DFT results

GaAl5Mg2Ba2 in C222 by PBEsol (remark: doubtful: it relaxed to a cell whose proportions differ from the given one's by over 8%) => formation energy -0.22 eV/atom
Sc2Se2Te in Immm, +1.5% biaxial strain in the (100) plane by HSE06 => calculated smallest direct gap 2.095 eV
NbRh2Al in P4/mmm by HSE06 => lowest optical phonon at the zone centre (negative if imaginary) 130.7 cm⁻¹
CaRhGeSi2 in I4mm by PBEsol => volume 17.5 Å³/atom
BiAsO4 in I41/a by HSE06 => formation energy -1.30 eV/atom; vs experiment: BiAsO4 (phase not stated): formation enthalpy = -795.21 kJ/mol (298.15 K)
Zn2CdMgTeSe3 in Cm, under +1.5% shear between [010] and [001] by HSE06 => calculated band gap 2.16 eV
Ni2AuAg in Fm-3m, on the lattice of Ni2AuSn by PBEsol => net magnetic moment 0.13 μB/atom
AgScSe2 in P2/m by PBEsol => transverse speed of sound in a polycrystal 1.925 km/s, elastic Debye temperature 226.8 K